{"compound": "V2Mg3O8", "space_group": "Cmce, no. 64", "system": "inner-shell 2p electrons of Mg atoms, reference: magnesium, in space group 194", "method": "r2SCAN", "BE relative to the VBM [eV]": 47.69, "BE shift [eV]": -1.81, "initial-state CLS [eV]": -3.97, "BE shift due to core-hole screening [eV]": 2.16}
{"compound": "CrMgSr2N4", "space_group": "Pmmn, no. 59", "method": "r2SCAN with spin–orbit coupling", "remark": "The undoped crystal's own electrons and holes change the coefficient by 10 μV/K or more up to 10¹⁸ per cm³ at 900 K, and the second set's often at heavier doping and lower temperature too. Those values hang on the gap, and on giving electrons and holes the same relaxation time. r2SCAN usually makes a gap too narrow. HSE06 gives these bands a gap of 1.97 eV", "intrinsic electron or hole concentration at 600 K [per cm³]": 2.5e+15, "intrinsic electron or hole concentration at 900 K [per cm³]": 2.3e+17}
{"compound": "NiV(BO3)2", "space_group": "P-1", "system": "at 300 K", "method": "r2SCAN+U", "50% thermal conductivity accumulation frequency at 100 nm grain size [cm-1]": 143, "90% thermal conductivity accumulation frequency at 100 nm grain size [cm-1]": 302}
{"compound": "β-Sn", "space_group": "I41/amd", "system": "Sn 3d5/2 core level", "method": "HSE06", "core-level binding energy referenced to the Fermi level [eV]": 482.29}
{"compound": "(NH4)2NaInF6", "space_group": "Fm-3m", "method": "r2SCAN", "E_form [eV per atom]": -1.6}
{"compound": "ordered Cd0.25Zn0.75Se", "space_group": "P-43m, no. 215", "method": "r2SCAN", "CBM shift per unit temperature at 300 K excluding lattice expansion [meV/K]": -0.14, "zero-point renormalization of the conduction band minimum at fixed lattice parameters [meV]": -22, "CBM renormalization at 300 K without thermal expansion [meV]": -54}
{"compound": "Na2C2O4N8·3H2O", "space_group": "C2, no. 5", "method": "r2SCAN", "wavenumber of the most intense infrared band [cm-1]": 1302, "infrared intensity I_IR of the strongest IR-active phonon [km/mol]": 5307, "summed IR intensity ΣI_IR [km/mol]": 20106, "highest LO frequency of the IR-active modes [cm-1]": 3712}
{"compound": "FeLi3F6", "space_group": "Pna21, no. 33", "method": "r2SCAN+U and HSE06", "remark": "signs depend on the cell's orientation", "piezoelectric strain tensor component d15 [pC/N]": 0.8, "piezoelectric strain tensor component d24 [pC/N]": -4.6, "piezoelectric strain tensor component d31 [pC/N]": -0.5, "piezoelectric strain tensor component d32 [pC/N]": -0.9, "piezoelectric strain tensor component d33 [pC/N]": 0.2}
{"compound": "Ta2Mn2Mg2O9", "space_group": "P-3c1, no. 165", "system": "at 300 K", "method": "r2SCAN+U", "median heat-carrier MFP [nm]": 50, "median group velocity of heat-carrying phonons [km s⁻¹]": 3.1, "median τ_ph (heat carriers) [ps]": 12}
{"compound": "BaNd2In2O7", "space_group": "P42/mnm", "method": "r2SCAN", "ω_max [cm-1]": 681, "phonon band centre [cm-1]": 275, "first-moment Debye temperature [K]": 527, "max. phononic bandgap width [cm-1]": 0, "zero-point vibrational energy [meV atom⁻¹]": 51.1, "specific heat capacity at constant volume c_V (T = 298 K) [J/g·K]": 0.328}
{"compound": "Na4GeO4", "space_group": "P-1, no. 2", "method": "r2SCAN", "average on-site harmonic force constant for sodium [N/m]": 65, "average on-site harmonic force constant for germanium [N/m]": 584, "average on-site harmonic force constant for oxygen [N/m]": 202}
{"compound": "hexagonal CuS", "method": "r2SCAN with spin–orbit coupling", "remark": "The undoped crystal's own electrons and holes change the coefficient by 10 μV/K or more up to 10²¹ per cm³ at 300 K, up to 10²¹ at 600 K and up to 10²¹ at 900 K, and the second set's often at heavier doping and lower temperature too. Those values hang on the overlap, and on giving electrons and holes the same relaxation time. r2SCAN can close a real gap. HSE06 gives these bands no gap", "thermoelectric power of the undoped crystal at 300 K with density-of-states scattering [uV/K]": 2, "thermoelectric power of the undoped crystal at 600 K with density-of-states scattering [uV/K]": 3, "thermoelectric power of the undoped crystal at 900 K with density-of-states scattering [uV/K]": 5}
{"compound": "G-phase Co16Zr6Ge7", "method": "r2SCAN", "single-axis rms displacement u_rms (Zr, 0 K) [Å]": 0.035, "single-axis rms displacement u_rms (Co, 0 K) [Å]": 0.038, "single-axis rms displacement u_rms (Ge, 0 K) [Å]": 0.036}
{"compound": "Re2SrBa3O9", "space_group": "P63/m, no. 176", "method": "r2SCAN", "net magnetic moment μ [μB/atom]": 0.0}
{"compound": "ordered HfSe1.5S0.5", "space_group": "Pmn21, no. 31", "system": "at 300 K", "method": "r2SCAN+rVV10", "50% thermal conductivity accumulation frequency at 100 nm grain size [cm-1]": 54, "90% thermal conductivity accumulation frequency at 100 nm grain size [cm-1]": 107}
{"compound": "MgAg2SiSe4", "space_group": "I-42m, no. 121", "method": "r2SCAN+rVV10", "specific heat capacity at constant volume c_V (T = 298 K) [J/g·K]": 0.317}